Calculated properties

r²SCAN+rVV10 gives a surface O atom (bonded to 2 H and Hf; donating an H bond to O; 0.2 Å above the adsorbate-free surface's top heavy atom) beside intact adsorbed (3-aminopropyl)triethoxysilane on hydroxylated m-HfO2(-111) with terminal and bridging OH coverages of 2.3 and 2.3 nm⁻² (coverage 0.76 × 10¹⁴ cm⁻²) (remark: partly dissociated, with a bond stretched by over 18%; a bond of the surface opens) a d_min(O–H) of 0.97 angstrom, a longest O-H bond distance of 0.99 angstrom, a bond length d(O-Hf) of 2.28 angstrom and a hydrogen-bond distance from the donated H to the O acceptor of 1.87 angstrom.